First-principles data

According to r2SCAN meta-GGA, Sc at the Σ11 STGB (boundary plane (113), tilt axis [1-10]) in fcc Cu (solute coverage 1.18 atoms/nm²) (remark: this method missed its lab check) has an impurity segregation energy at its preferred segregation site, relative to its preferred site in bulk copper (negative if bound) of -0.36 eV.